* Au₆Zn₅Ga in Cmmm, orthorhombic: r2SCAN plasma energy 8.37 eV, √⟨v_F²⟩ 13.8 ×10⁵ m/s, ρλ 9.94 ×10⁻¹⁶ Ω m², ħω_p,min 8.22 eV, largest intraband plasma frequency 8.64 eV, resistivity–mean free path product along the best axis 9.28 ×10⁻¹⁶ Ω m²
* ErZnSn₂ in P4/nmm, tetragonal: r2SCAN number of 5p electrons per tin atom in filled states 2.9, centroid of the occupied Sn 5p PDOS (EF = 0) -2.84 eV
* C₁₂H₈Br₂N₄Ni in P-1, triclinic: r²SCAN+rVV10 electron effective mass along a direction 2° from [100] 1.5 m₀, electron effective mass me* at 15° to [01−1] 7.9 m₀, electron effective mass me* at 16° to [1−1−1] 24 m₀
* Sr₂In₂O₅ in C2/m, monoclinic: r2SCAN stiffness matrix element C44 58.4 GPa, stiffness matrix element C55 37.1 GPa, stiffness matrix element C66 77.5 GPa, stiffness matrix element C15 16.8 GPa, stiffness matrix element C25 -9.3 GPa, stiffness matrix element C35 -3.3 GPa
* YMg₃Cu₃ in P6₃/m, hexagonal: r2SCAN electronic DOS at the Fermi energy 0.44 per eV per atom
* La₃GaOS₅ in Pnma, orthorhombic: r2SCAN G 41.4 GPa, Young's modulus 105 GPa, Poisson's coefficient ν 0.27, ρ_calc 5.00 g/cm3, K 75.2 GPa, universal elastic anisotropy (AU) 0.06
* RbYCuSe₃ in P2₁/m, monoclinic: r²SCAN+rVV10 plasma energy 1.66 eV, √⟨v_F²⟩ 2.28 ×10⁵ m/s, ρλ 43.1 ×10⁻¹⁶ Ω m², ħω_p,min 0.71 eV, largest intraband plasma frequency 2.39 eV, resistivity–mean free path product along the best axis 21.7 ×10⁻¹⁶ Ω m²
* Ag2GaBS4 in I-4: r2SCAN stiffness matrix element C11 112 GPa, stiffness matrix element C12 68.5 GPa, stiffness matrix element C13 68.7 GPa, stiffness matrix element C33 93.2 GPa, stiffness matrix element C44 19.4 GPa, stiffness matrix element C66 36.2 GPa
* MnFe₂Rh in I-4m2, tetragonal: r2SCAN electric field gradient Vzz at Mn -1.81 ×10²¹ V/m², Mn quadrupolar asymmetry parameter ηQ 0.00, size of the Mn NMR quadrupolar coupling CQ 14.5 MHz, highest Mn NQR frequency 4.34 MHz, electric field gradient Vzz at Rh 2.71 ×10²¹ V/m², Rh quadrupolar asymmetry parameter ηQ 0.00
* Ca2V3O8 in C2/m: r²SCAN+U average electron effective mass 2.30 m₀
* PtBe₅ in F-43m, cubic: r2SCAN incompressibility 174 GPa
* MnAu₁₄Zn in Amm2, orthorhombic: r2SCAN Mn 3d partial density of states at the Fermi level per eV per Mn atom 0.33, Au 5d partial density of states at the Fermi level per eV per Au atom 0.087, Zn 3d partial density of states at the Fermi level per eV per Zn atom 0.006
* YSiF₇ in P2₁, monoclinic: r2SCAN m*_DOS (electrons) 8.0 m₀, Nc at room temperature 5.7e+20 cm⁻³, energy offset of the second conduction band from the first 0.06 eV, mh 40 m₀, valence-band density-of-states effective mass 28 m₀, effective density of states for holes at room temperature 3.8e+21 cm⁻³
* VPd11 in Cmmm: r2SCAN Pd–Pd nearest-neighbor distance 2.67 Å, minimum vanadium–palladium bond distance d_min 2.70 Å
* C₁₅H₁₆O₅ in P-1, triclinic: r²SCAN+rVV10 number of 2p electrons per carbon atom in filled states 2.7, barycentre of the filled part of the C 2p band referenced to the valence band edge Ev -5.53 eV, number of 1s electrons per hydrogen atom in filled states 0.7, barycentre of the filled part of the H 1s band referenced to the valence band edge Ev -5.57 eV, number of 2p electrons per oxygen atom in filled states 4.4, barycentre of the filled part of the O 2p band referenced to the valence band edge Ev -4.75 eV
* Y₂HfAg in P4/mmm, tetragonal: r2SCAN ρλ product along the least favorable axis 20.7 ×10⁻¹⁶ Ω m²